Simulation summary

| formula | space group | case | theory | remark | specific surface energy [J/m2] |
|---|---|---|---|---|---|
| Na3Ga3(TeO6)(AsO4)2(10-11) surface | P321, no. 150 | - | DFT-PBEsol | may be polar | 0.87 |
| manganese disilicide(1 1 0) surface | Cmce, no. 64 | - | DFT (r2SCAN) | - | 1.65 |
| Ta3Hg2C2(0001) surface | R-3m, no. 166 | - | DFT (r2SCAN) | - | 0.75 |
| Li7AgCo8C32O32(0001) surface | R3m, no. 160 | spin polarization neglected | DFT (r2SCAN) | - | 0.15 |
| AcO(10-11) surface | R-3m, no. 166 | - | r²SCAN+rVV10 | - | 0.71 |
| MgZn3Te4(1 1 0) surface | I-42m, no. 121 | - | DFT (r2SCAN) | - | 0.33 |
| Sr16Bi8Sc6InRhO48(0 1 0) surface | P-1, no. 2 | - | DFT (r2SCAN) | may be polar | 1.24 |
| rock-salt ScS | Fm-3m | (100) surface | DFT (r2SCAN) | - | 0.59 |
| Sc2AlC MAX phase(10-10) surface | - | - | DFT-PBEsol | - | 1.12 |
| Li4Cu2SbAsS8 | P1 | (010) surface | DFT (r2SCAN) | - | 0.25 |
| TlVMoO6(1 0 -1) surface | P-1, no. 2 | - | DFT-PBEsol | - | 0.26 |
| La8SiTe4S3(01-12) surface | R-3m, no. 166 | - | r²SCAN+rVV10 | - | 0.72 |
| V5GaC2(0 1 3) surface | Immm, no. 71 | - | DFT (r2SCAN) | - | 2.64 |
| NiGa16TiSn6O40(0 0 1) surface | P1, no. 1 | spin polarization neglected | DFT (r2SCAN) | may be polar | 1.07 |
| V3Re4Al | I4/mmm | (213) surface | DFT (r2SCAN) | - | 3.45 |
| Na4IrPt6Ga6(2 1 1) surface | Im-3m, no. 229 | same orientation, cut at a different position | DFT (r2SCAN) | - | 0.93 |
| BSF(0001) surface | P-3m1, no. 164 | - | r²SCAN+rVV10 | - | 0.11 |
| Zr3In(1 0 0) surface | Pm-3n, no. 223 | - | DFT (r2SCAN) | - | 1.70 |
| Y3Cu2Al9 | Immm | (130) surface | DFT (r2SCAN) | - | 1.27 |
| MnCoGe2(0 0 1) surface | P21, no. 4 | - | DFT (r2SCAN) | - | 1.02 |
| HfTiN | Pmn21 | (010) surface | DFT (r2SCAN) | - | 2.63 |
| Al15Ti8IrO40(1 -1 0) surface | P1, no. 1 | - | DFT (r2SCAN) | - | 1.15 |
| BeSiB2P4(0 0 1) surface | I-4, no. 82 | - | DFT (r2SCAN) | may be polar | 1.69 |
| W3CoB3(0 1 0) surface | Cmcm, no. 63 | spin polarization neglected | DFT (r2SCAN) | - | 3.54 |